Calculated properties

compound; theory; ΔG_seg at grain boundaries [eV]; ΔE_seg (deepest site) [eV]; excess volume per solute atom [Å3]
Ti in Cu at 400 K; r2SCAN meta-GGA; -0.446; -0.527; 5.16
palladium in aluminum at 650 K; r2SCAN meta-GGA; -0.352; -0.528; -3.66
Mo in Ni at 700 K; r2SCAN meta-GGA; -0.243; -0.337; 5.11
cobalt in copper at 500 K; r2SCAN meta-GGA; -0.061; -0.074; 0.419